Crystal & Symmetry & Method & Result \\
\hline
PbSn3Te2Se2 & Cmmm & PET-OMAD-S (machine-learned potential) & shear modulus (Hill average) 21.56 GPa; Young's modulus (Hill average) 55.68 GPa; highest zone-centre vibration of the computed cell 133.3 cm⁻¹; Poisson's ratio (Hill average) 0.292; longitudinal speed of sound in a polycrystal 3.263 km/s; transverse speed of sound in a polycrystal 1.770 km/s \\
tetragonal Au$_3$Ag$_2$ & P4/m & EAM (force field) & shear modulus (Hill average) 33.34 GPa; Young's modulus (Hill average) 92.83 GPa; elastic constant C11 184.3 GPa; elastic constant C12 123.7 GPa; elastic constant C13 129.3 GPa; elastic constant C33 161.3 GPa \\
tetragonal MnIr$_2$Al$_3$ & P4/mmm & SevenNet-l3i5 (machine-learned potential) & shear modulus (Hill average) 42.79 GPa; Young's modulus (Hill average) 115.8 GPa; elastic constant C11 187.4 GPa; elastic constant C12 172.9 GPa; elastic constant C13 112.7 GPa; elastic constant C33 119.7 GPa \\
monoclinic In$_3$GaSe$_2$S$_2$ & Cm & PET-MAD-S 1.6+D3(BJ) (machine-learned potential) & shear modulus (Hill average) 14.93 GPa; Young's modulus (Hill average) 37.79 GPa; Poisson's ratio (Hill average) 0.266 \\
La2YScO6 & P21/c & SevenNet-0 (machine-learned potential) & shear modulus (Hill average) 60.00 GPa; Young's modulus (Hill average) 157.6 GPa; Poisson's ratio (Hill average) 0.314; longitudinal speed of sound in a polycrystal 6.183 km/s; transverse speed of sound in a polycrystal 3.222 km/s; elastic Debye temperature 439.3 K \\
orthorhombic WPd$_2$ & Immm & PET-OMat-S (machine-learned potential) & shear modulus (Hill average) 89.04 GPa; Young's modulus (Hill average) 235.2 GPa; Poisson's ratio (Hill average) 0.321; longitudinal speed of sound in a polycrystal 4.828 km/s; transverse speed of sound in a polycrystal 2.479 km/s; elastic Debye temperature 334.0 K \\
monoclinic Ti$_2$NiPd$_3$Si$_2$Ge$_2$ & C2 & PET-OMat-S (machine-learned potential) & shear modulus (Hill average) 31.55 GPa; Young's modulus (Hill average) 88.01 GPa; highest zone-centre vibration of the computed cell 455.0 cm⁻¹; energy of mixing from TiNi2SiGe and TiPd2SiGe in the I4mm structure 12.76 meV/atom; Poisson's ratio (Hill average) 0.395; longitudinal speed of sound in a polycrystal 4.995 km/s \\
orthorhombic Hf$_3$TaNi$_2$ & Fmm2 & SevenNet-l3i5 (machine-learned potential) & shear modulus (Hill average) 29.57 GPa; Young's modulus (Hill average) 83.58 GPa; Poisson's ratio (Hill average) 0.413; longitudinal speed of sound in a polycrystal 3.872 km/s; transverse speed of sound in a polycrystal 1.488 km/s; elastic Debye temperature 194.3 K \\